Calculated properties

compound	space group	system	method	shortest V–As bond length, q = -1 [Å]	magnitude of the V displacement from its lattice site for defect charge -1 [Å]
luzonite Ga3AlAs4	P-43m	vanadium (V, which isn't a vacancy) on Ga's site, an ordered alloy	DD-RSH-CAM	2.53	0.16